- Cd₇P₁₀ in Fdd2, orthorhombic: r2SCAN shifted to the HSE06 gap calculated onset above band gap 0.23 eV, onset of direct absorption at 10 per μm 2.41 eV, direct absorption at 589 nm 1.5 per μm, efficiency of an ideal solar cell 0.5 μm thick by direct absorption 20.5 %
- RuTl₂Br₂Cl₄ in C2/m, monoclinic: r2SCAN+rVV10 shifted to the HSE06 gap calculated onset above band gap 0.28 eV, onset of direct absorption at 10 per μm 2.32 eV, direct absorption at 589 nm 3.7 per μm, efficiency of an ideal solar cell 0.5 μm thick by direct absorption 19.9 %
- Ti4OTe9I4 in C2/c: r2SCAN+rVV10 shifted to the HSE06 gap calculated onset above band gap 0.16 eV, onset of direct absorption at 10 per μm 1.76 eV, direct absorption at 589 nm 19 per μm, efficiency of an ideal solar cell 0.5 μm thick by direct absorption 28.2 %
- NpKTe₂ in R-3m, rhombohedral: r2SCAN+rVV10 shifted to the HSE06 gap calculated onset above band gap 0.56 eV, onset of direct absorption at 10 per μm 2.03 eV, efficiency of an ideal solar cell 0.5 μm thick by direct absorption 16.9 %